ordered NbAs0.5P0.5 [Imm2], Se replacing As, 11.1% Se substitution; revPBE; DOS near EF (about ±0.4 eV) 0.269 states/eV per atom
ordered Ga0.5Al0.5As [P3m1], (11-20)-oriented surface, 10.0 Å thick; r2SCAN; VBM depth below vacuum 5.56 eV
Ti2MoWSi8 [C222]; PET-OMAD-S (machine-learned potential); polycrystalline shear modulus in the Voigt-Reuss-Hill approximation 119.0 GPa; Young's modulus E in the Hill approximation 289.0 GPa; maximum zone-centre phonon frequency ω_max of the modelled cell 441.9 cm^-1; ΔE_mix vs. F222 TiWSi4 and F222 TiMoSi4 -0.537 meV per atom; Poisson's ratio from the Hill-averaged bulk and shear moduli 0.214; polycrystalline longitudinal sound velocity 7.295 km/s
PdNi [R-3m], (11-20) surface, 6.7 Å film; MEAM (force field); surface energy 1.65 J m⁻²
LiInO2 [I41/amd], (100) surface, 10.8 Å film; PBEsol; mean distance to the closest neighbouring atom 2.141 Å; separation of the film's two opposite outermost atomic planes 8.890 Å; shortest interatomic distance 2.105 Å
Cd2Hg2SeTe3 [P3m1], As replacing Se, 1 out of 4; LDA (remark: doubtful: it includes the strain energy of another functional's geometry); substitutional energy 0.97 eV
TaWMo2Si8 [Cmm2]; PBEsol; a 4.546 Å; cell length b 7.898 Å; unit-cell edge length c 9.081 Å; crystal density 7.960 g/cm³; mean distance to the closest neighbouring atom 2.608 Å; shortest interatomic distance 2.592 Å
Sn2Si4C5Ge [Pm]; LDA; DOS near EF (about ±0.4 eV) 0.100 states/eV per atom